DFT results

wurtzite gallium(III) nitride [P6_3mc], nearest-neighbor As_N–Ca_Ga pair, charge 0, spin 1/2, about C3v symmetry, nucleus: Ca with 4 N at 2.19 to 2.50 Å and 1 As at 2.63 Å, part of the defect, 2.63 Å from the atom with the most spin by PBEsol on HSE06 geometries (remark: the isotropic part lacks core polarization) → isotropic ⁴³Ca hyperfine coupling a -9.47 MHz, axial ⁴³Ca hyperfine coupling b (A∥ = a + 2b) -5.01 MHz